Calculations on dititanium carbide in No. 164 with HISS yield a theoretical VBM–CBM gap of 0.0 eV.